Computed values

| formula | space group | case | method | result |
|---|---|---|---|---|
| Hf4AuGeN2 | P-6m2, hexagonal | 197Au Mössbauer resonance | DFT (r2SCAN) | quadrupole splitting (Au) -5.33 mm/s; field gradient Vzz (Au) -50.2 ×10²¹ V/m²; field gradient's asymmetry (Au) 0.00 |
| IrZnSn | P4/nmm, tetragonal | 193Ir Mössbauer resonance | DFT (r2SCAN) | quadrupole splitting (Ir) 0.58 mm/s; field gradient Vzz (Ir) 3.78 ×10²¹ V/m²; field gradient's asymmetry (Ir) 0.00 |
| HfNiIrPt | Pmmm, orthorhombic | 193Ir Mössbauer resonance | DFT (r2SCAN) | quadrupole splitting (Ir) 2.01 mm/s; field gradient Vzz (Ir) 11.5 ×10²¹ V/m²; field gradient's asymmetry (Ir) 0.91 |
| LaYIr4 | F-43m, cubic | 193Ir Mössbauer resonance | DFT (r2SCAN) | quadrupole splitting (Ir) -3.62 mm/s; field gradient Vzz (Ir) -23.4 ×10²¹ V/m²; field gradient's asymmetry (Ir) 0.00 |
| Y3Au2In2 | Cmmm | 197Au Mössbauer spectrum | DFT (r2SCAN) | quadrupole splitting (Au) 4.04 mm/s; field gradient Vzz (Au) 37.6 ×10²¹ V/m²; field gradient's asymmetry (Au) 0.26 |
| SrAu2InAl | I-4m2, tetragonal | 197Au Mössbauer resonance | DFT (r2SCAN) | quadrupole splitting (Au) -0.73 mm/s; field gradient Vzz (Au) -6.91 ×10²¹ V/m²; field gradient's asymmetry (Au) 0.03 |
| Sc2Mg3Ag2Au | P-4m2, tetragonal | 197Au Mössbauer resonance | DFT (r2SCAN) | quadrupole splitting (Au) 0.32 mm/s; field gradient Vzz (Au) 3.06 ×10²¹ V/m²; field gradient's asymmetry (Au) 0.00 |
| Sr3Au2Al4 | C2/m, monoclinic | 197Au Mössbauer resonance | DFT (r2SCAN) | quadrupole splitting (Au) 4.11 mm/s; field gradient Vzz (Au) 38.0 ×10²¹ V/m²; field gradient's asymmetry (Au) 0.35 |
| Y2Pt3AuSi4 | P-4m2, tetragonal | 197Au Mössbauer resonance | DFT (r2SCAN) | quadrupole splitting (Au) -0.92 mm/s; field gradient Vzz (Au) -8.71 ×10²¹ V/m²; field gradient's asymmetry (Au) 0.00 |
| Ta5Nb4Au | P4/mmm | 197Au Mössbauer spectrum | DFT (r2SCAN) | quadrupole splitting (Au) -2.05 mm/s; field gradient Vzz (Au) -19.3 ×10²¹ V/m²; field gradient's asymmetry (Au) 0.00 |
| Mg8Au2In | C2/m, monoclinic | 197Au Mössbauer resonance | DFT (r2SCAN) | quadrupole splitting (Au) 1.17 mm/s; field gradient Vzz (Au) 10.6 ×10²¹ V/m²; field gradient's asymmetry (Au) 0.52 |
| Li2AuSn2 | I41/amd, tetragonal | 197Au Mössbauer resonance | DFT (r2SCAN) | quadrupole splitting (Au) 0.06 mm/s; field gradient Vzz (Au) 0.54 ×10²¹ V/m²; field gradient's asymmetry (Au) 0.00 |